Simulation summary

| crystal | space group | case | method | remark | result |
|---|---|---|---|---|---|
| PdIn | Pm-3m | (111) plane strained biaxially by +1% | r²SCAN+rVV10 | - | average volume per atom 17.5 A^3/atom |
| TaNb2B6 | R-3m | - | PET-OMAD-S (machine-learned potential) | - | elastic constant C44 221.7 GPa; VRH Poisson's ratio 0.209; longitudinal sound velocity vl (polycrystalline) 7.604 km/s; polycrystalline shear wave velocity 4.612 km/s; elastic-constant Debye temperature TD 727.3 K |
| Ba₂RuInO₆ | Fm-3m | (111) biaxial strain, ε∥ = +1.5%, ε⊥ = 0 | r2SCAN | not the ground state | net magnetization 0.30 μ_B/atom |
| K₂Mg₂AsBi | P4mm | - | r2SCAN | - | average volume per atom 30.1 A^3/atom |
| GaBNAs | P-6m2 | - | rev-vdW-DF2 | - | average volume per atom 16.3 A^3/atom |
| Zr₄CN₃ | R-3m | - | HSE06 | - | theoretical bandgap 0.00 eV |
| Mg₃PCl₃ | Pm-3m | - | PBEsol | doubtful | directional harmonic mean hole mass ⟨1/mh*⟩⁻¹ 0.652 mₑ |
| Ag₃PS₄ | I-42m | - | r²SCAN+D4+SOC | - | electron effective mass m* 0.23 mₑ |